Calculated properties

| Crystal | Space group | Case | Method | Remark | Result | experiment |
|---|---|---|---|---|---|---|
| phosphorus-doped 3C-SiC (F-43m) with [P_C] = 7.6×10²⁰ cm⁻³ (1.56% of that sublattice) | - | periodic charge-neutral doping, pristine r2SCAN lattice constants, SOC not included | TASK on r²SCAN geometries | the same calculation in HSE06 missed its lab check | optical effective mass (undoped host with as many electrons in rigid bands) 0.322 m_e; unscreened plasma energy (undoped host with as many electrons in rigid bands) 1.80 eV | - |
| hydroxylated bixbyite In2O3(111) surface with 3.4 bridging OH/nm² | - | band of the bend of OH bonded to two In (one mode per cell) at the reacting site before the step O-H* + MoO2Cl2 → O-MoO2Cl* + HCl, 1.8 nm² supercell | r²SCAN+rVV10 | such values missed their lab check in r2SCAN+rVV10 | harmonic wavenumber 757 cm-1; harmonic wavenumber with D in place of H 567 cm-1 | - |
| otherwise adsorbate-free Si(001)-(2×1) | - | reaction SiHCl* → Si* + HCl(g) (elimination from an adsorbed fragment; the group's Cl leaves with one of its own H atoms) bridging neighbouring atoms of two dimers in one row (Si and Si), surface cell area 2.36 nm² | RPBE//r²SCAN+rVV10 | not checked against measurements; a state with two lone dangling bonds may have a lower, spin-polarized form; the products lie above the transition state; the saddle covers only part of the step | activation barrier 1.04 eV; overall barrier (largest rise from any state to a later one, desorption included) 1.64 eV | - |
| wurtzite ZnO | P6_3mc, no. 186 | copper atom occupying a zinc lattice site | r²SCAN with HSE06 band edges | less sure for a partly filled d or f shell; a charge may not be stable; the host's gap may be too narrow; this method missed its lab check | transition level above valence band (0/-1) 2.53 eV; transition level below conduction band (0/-1) 0.01 eV | ZnO (P63mc): defect level below the conduction band = 0.2 eV (for Cu, acceptor, Cu on Zn site, ground state), defect level below the conduction band = 0.16 eV (for Cu, acceptor (0/-), Cu on Zn site, variable-temperature Hall effect) |
| the reaction SiClI* → SiI* + Cl* on Si-terminated C54-TiSi2(111) | - | - | rev-vdW-DF2 | this method missed its lab check; no saddle was found on the path | energy of the proposed path's top above the adsorbed reactant 0.49 eV | - |
| InGaZnO4 in a low-density amorphous state at 5.53 g/cm³ | - | O atom (bonded to 3 In; 2.82 Å from the defect) at interstitial H (charge +1; as a hydroxyl; nearest metals Zn at 2.3 Å, Zn at 2.4 Å, In at 2.5 Å, Ga at 2.7 Å and Ga at 3.4 Å) | HSE06 on r²SCAN geometries | such values missed their lab check; a learned potential made the glass | quadrupole coupling C_Q of ¹⁷O 5.89 MHz | - |
| amorphous In-Ga-Zn oxide (In:Ga:Zn = 1:3:2) | - | Zn atom (neighbours O at 1.92, 1.94 and 2.21 Å; H at 1.65 Å; nearest metal Zn at 2.93 Å; 1.65 Å from the defect) at an O vacancy holding one H (charge 0; as H on metal; the missing O was bonded to 1 In, 1 Ga and 1 Zn; nearest metals Zn at 1.9 Å, In at 2.2 Å, Ga at 2.9 Å, Zn at 3.3 Å and Zn at 3.7 Å) | LAK on r²SCAN geometries | not checked against measurements; a learned potential made the glass; the isotropic part lacks core polarization; this form is never the stable one in HSE06 | isotropic ⁶⁷Zn hyperfine coupling 63.8 MHz; principal ⁶⁷Zn hyperfine value (smallest in size) 60.2 MHz; principal ⁶⁷Zn hyperfine value (middle in size) 61.5 MHz; principal ⁶⁷Zn hyperfine value (largest in size) 69.6 MHz | - |
| gas-phase dissociative attachment (e + C2F3I → CF2⁻ + CFI) | - | parent molecule: trifluoroiodoethylene | r²SCAN-D4//ωB97X-D3(BJ) | not checked against measurements | thermochemical threshold energy at 0 K 3.41 eV | - |
| aqueous [Zn(OH)4]²⁻ ion | - | tetrahedral, spin multiplicity 1 | B3LYP-D4/C-PCM with no outer waters | - | highest harmonic wavenumber 3812 cm-1 | - |
| bare TiN(100) | - | reaction SiMe2(tBu)(NMe2) → SiMe2(tBu)* + NMe2* (SiMe2(tBu)(NMe2) = (tert-butyl)(dimethylamino)dimethylsilane), 1.16 nm² cell, gas at 10 Pa | transition-state theory on r²SCAN+rVV10 | this method missed its lab check on sticking probabilities | Arrhenius activation energy of the reaction from the adsorbed state (250 °C) 1.58 eV; log10 of the prefactor of the reaction from the adsorbed state in s⁻¹ (250 °C) 13.0; log10 of the rate constant of the reaction from the adsorbed state in s⁻¹ (250 °C) -2.2; log10 of the reverse rate constant in s⁻¹ (250 °C) 1.0; log10 of the forward rate per site in s⁻¹, ignoring the reverse reaction (250 °C) -8.0 | - |
| the reaction Co(cyclo[C(CHCH3)CHCHCHCH])(EtCp)* → Co(EtCp)* + cyclo[C(CHCH3)CHCHCHCH]* on Co(0001) | - | - | harmonic transition-state theory on optB88-vdW//rev-vdW-DF2 | the same calculation in rev-vdW-DF2 missed its lab check on barriers | log10 of the forward rate constant in s⁻¹ (200 °C) 5.1; log10 of the forward rate constant in s⁻¹ (300 °C) 6.6; log10 of the forward rate constant in s⁻¹ (400 °C) 7.6; log10 of the backward rate constant in s⁻¹ (300 °C, per site at unit coverages) -2.1 | - |
| CH2CHOH adsorbed on the Ir(111) surface | - | - | rev-vdW-DF2 | - | shortest bond from adsorbate C to surface Ir 2.12 Å; shortest bond from adsorbate O to surface Ir 2.26 Å; C-H bond length within the adsorbate 1.10 Å; C-C bond length within the adsorbate 1.49 Å; C-O bond length within the adsorbate 1.47 Å; O-H bond length within the adsorbate 0.99 Å | - |
| RuAl | Pm-3m, no. 221 | substitutional Mo on the Al site at the [001](110) unstable stacking fault | r2SCAN meta-GGA | not checked against measurements; the reference site may not be converged; this method probably overstates the magnetism; the straight path's top, though a path that relaxes sideways is lower | segregation energy (on the site nearest the fault plane, negative if bound) 1.009 eV; segregation energy (on the lowest site near the fault, negative if bound) 0.012 eV | - |
| F-terminated Si0.5Ge0.5(100)-(2×1) with one F per dimer atom | - | etch step H(g) → H (on the site's neighbour Si), with the surface's Ge-Si parted (the first reaction of H• near the Si-Si back bond of (*GeF)(*Si)2SiF), at a site with one Si that starts bonded to Si at 2.35, Ge at 2.40, Ge at 2.40 and Ge at 2.40 Å, 1.22 nm² cell | rev-vdW-DF2//r²SCAN+rVV10 | not checked against measurements; one random arrangement of the alloy | reaction energy (from the separated reactants to the product) -1.40 eV | - |
| [In(H2O)6]^3+ + C7H3NO4^2- = [In(C7H3NO4)(H2O)4]^+ + 2 H2O (aqueous) | - | ligand, in any protonation state: dipicolinate | LC-ωPBE-D3(BJ)/SMD//B3LYP-D4 with no outer waters | the same calculation in ωB97M-V/SMD missed its lab check; the method's mean absolute error on like measurements is 8.8 log units | log10 of the binding constant at 25 °C 28.6 | - |
| pristine (0001) facet of α-phase Al2O3 | - | surface Al atom (bonded to 3 O, and to N of the adsorbate; 0.4 Å above the adsorbate-free surface's top heavy atom) beside intact adsorbed benzotriazole, 0.73 nm⁻² coverage | HSE06 ΔSCF on r²SCAN+rVV10 geometries | its lab check passed, but had no case like this; its calibration, in a metal, may not carry over | core-level Al 2p3/2 binding energy (from the vacuum level of the adsorbate-free surface, calibrated to one measured line) 78.24 eV | - |
| AgCl(100) slab | - | reaction Ag(NH3)* + NH3(g) → Ag(NH3)2* at a top Ag atom (originally bonded to 4 Cl), surface unit cell of 1.81 nm² | RPBE//r²SCAN+rVV10 | not checked against measurements; a state is an ion pair, not a neutral adsorbed molecule; a state may be metastable; the whole slab distorted, so it may not be the real surface | reaction energy of the ligand's uptake -0.64 eV | - |
| O interstitial in a Ti3AlC(001)/monoclinic HfO2(001)/Ti3AlC(001) stack | - | 4.1 Å into the electrode, measured from interface 1, 7.5×10¹³/cm² | r2SCAN meta-GGA | one site in one model; only its sign was checked against measurements | shift of the electron barrier (positive if the effective work function rises) -0.01 eV | - |
| wurtzite-structure AlN containing 8.33 at.% zinc and 8.33 at.% silicon relative to total cations | - | (0001) film, εxx = εyy = -2%, single SQS cell (Al40Zn4Si4N48) | r²SCAN+rVV10 | - | density 3.647 g/cm³; effective polar phonon frequency (perpendicular to c) 690 cm-1; effective polar phonon frequency (along c) 636 cm-1 | - |
| alpha-quartz SiO2 | P3221 | B on Si's site next to B on Si's site, charge -1, C1 symmetry, local vibrational mode: the 3rd highest of 3, shared by the defect's B and B, in a phonon gap | HSE06 at r²SCAN's lattice | its lab check passed, but had no case like this; may lie within the host's longitudinal optical band | harmonic wavenumber 918 cm-1 | - |
| N(Al)3 dangling-bond defect near the Al0.25Ga0.75N(0001)/Al2O3 interface | - | 1.1 Å into the Al0.25Ga0.75N from interface 2, the N face, (000-1), of Al0.25Ga0.75N against Al2O3, total charge +1, reaction: among the atoms of N-H + H on an anion, a step that breaks N-H, Al-O and O-H and forms N-H and O-H | r2SCAN meta-GGA | one path at one site in one model; a more direct path may be much lower; not checked against measurements | forward barrier 1.98 eV; reverse barrier 1.05 eV | - |
| bare Rh(111) | - | reaction GaMe3 → GaMe2* + Me* (dissociative adsorption), 0.99 nm² cell | r²SCAN+rVV10 | not checked against measurements; other bonds change too; r2SCAN+rVV10's magnetism here may be an artefact | reaction energy (from the separated reactants to the product) -2.79 eV | - |
| S-doped puckered SnS monolayer, S on the Sn sublattice, free-standing | - | - | dielectric-dependent range-separated hybrid r²SCAN | one charge is never the lowest in HSE06 (negative U); such values missed their lab check | transition level above valence band (+2/+1) 0.62 eV; transition level below conduction band (+2/+1) 2.46 eV; transition level relative to the vacuum level (+2/+1) -5.05 eV | - |
| adsorbate-free Cu (111) facet | - | surface Cu atom (bonded to 9 Cu, and to S of the adsorbate; 0.1 Å above the adsorbate-free surface's top heavy atom) beside intact adsorbed H2S, 1.14 nm⁻² coverage | r²SCAN+rVV10 | - | shortest bond length Cu-Cu 2.54 Å; longest bond length Cu-Cu 2.58 Å; bond length Cu-S (to the adsorbate) 2.36 Å | - |
| gaseous WBr3 | - | name: tungsten tribromide | ωB97M-V without VV10//ωB97X-D3(BJ) | not checked against measurements | mean static electronic polarizability 15.9 Å³ | - |
| tetragonal polymorph of HfO2 (P42/nmc) with 6.25% of its cation sites taken by Y and 6.25% by Nb | - | coherent with the (001) plane of the polar phase at -2% biaxial strain, in its own most stable orientation, one SQS supercell (Hf28Y2Nb2O64) | DFT (PBEsol) | the same calculation in r2SCAN+rVV10 missed its lab check; the tetragonal cell is distorted, and is tetragonal only on average | mean static permittivity (at fixed strain) 39.0; static permittivity normal to the film (at fixed strain, with its fourfold axis along the film's normal) 20.0; lowest principal static permittivity (at fixed strain) 19.6; middle principal static permittivity (at fixed strain) 34.4; highest principal static permittivity (at fixed strain) 63.0 | - |
| gas-phase reaction IrBr2 → IrBr + Br | - | - | PBE0-D3(BJ) | spin-orbit coupling is treated only roughly | Ir-Br distance to the leaving ligand in the reactant 2.308 Å; total Wiberg-Mayer bond order to the leaving ligand 0.94; relaxed force constant of the bond that breaks 266 N/m; Bader charge on the leaving ligand in the reactant -0.30 e; electronic dissociation energy to unrelaxed fragments 370 kJ/mol | - |
| amorphous phase of In-Ga-Zn-O with 10:1:1 cation stoichiometry | - | O atom (bonded to 2 In and 1 Ga; to 3 In and 1 Ga without the defect; 2.27 Å from the defect) at an O vacancy (charge +2; the missing O was bonded to 2 In and 1 Ga; nearest metals In at 2.0 Å, In at 2.2 Å, Ga at 2.3 Å, In at 3.6 Å and Zn at 3.8 Å) | HSE06 on r²SCAN geometries | such values missed their lab check; a learned potential made the glass; includes a lasting rearrangement of the glass | quadrupole coupling C_Q of ¹⁷O 6.07 MHz | - |
| gas-phase dissociative electron attachment e⁻ + B(OiPr)2 → B(OiPr) + OiPr⁻ | - | - | B2GP-PLYP-D3(BJ)//ωB97X-D3(BJ) | not checked against measurements | thermochemical threshold energy at 0 K 1.99 eV | - |
| 78.6°/[110] asymmetric tilt boundary joining the (0 0 1) plane of one grain to the (-7 7 2) plane of the other in CsCl-type NiAl | - | - | r2SCAN meta-GGA | - | radius of the largest interstitial hole, to the nearest nucleus 2.13 Å | - |
| gaseous Zr(MeCp)F3 | - | - | PBE0-D3(BJ) | - | dipole moment 3.35 D; HOMO energy -7.53 eV; calculated HOMO-LUMO gap 6.63 eV; zero-point energy 310.0 kJ/mol; standard entropy at 298 K 440 J/(mol K); harmonic wavenumber of the strongest infrared band 629 cm-1 | - |
| 4H-SiC | - | nickel atom occupying a carbon lattice site, polytype 4H, cubic (k) C lattice site, charge state 0 | DFT (PBEsol) | from a small supercell, whose images affect the defect strongly | distance from Ni to Si (the 2 nearest Si) 2.06 Å; stretching force constant between Ni and Si (the 2 nearest Si) 16.5 eV/Å²; distance from Ni to Si (the 3rd to 4th nearest Si) 2.12 Å; stretching force constant between Ni and Si (the 3rd to 4th nearest Si) 11.4 eV/Å² | - |